First-principles data

With kinetic Monte Carlo on the mean of r²SCAN and BEEF-vdW, we obtain for O/W(110) after exposure to 10 L of O2 at 300 K an O_ads coverage of 0.64 ML.
Calculations on O/Ru(0001) after exposure to 300 L of O2 at 600 K with kinetic Monte Carlo on the mean of r²SCAN and BEEF-vdW yield an O_ads coverage of 0.79 ML.
With kinetic Monte Carlo on the mean of r²SCAN and BEEF-vdW, we obtain for O/Pt(111) after exposure to 1000 L of O2 at 300 K (remark: a saddle wasn't confirmed) an O_ads coverage of 0.092 ML.
Calculations on O/Rh(111) after exposure to 10 L of O2 at 450 K with kinetic Monte Carlo on BEEF-vdW (Quantum ESPRESSO) yield an O_ads coverage of 0.40 ML.